{"compound": "Al3Ag5", "space_group": "Cm", "system": "neutral silver vacancy defect (VAg) (site 1 of 4), 32-site supercell", "method": "r²SCAN", "mean outward NN displacement Δr around the defect [Å]": -0.043, "largest displacement of a host atom [Å]": 0.074}
{"compound": "AlRh3Ca2Si4", "space_group": "P-4m2", "system": "neutral rhodium vacancy defect (VRh) (5-fold site), 30-site supercell", "method": "r²SCAN", "mean outward NN displacement Δr around the defect [Å]": -0.021, "largest displacement of a host atom [Å]": 0.392}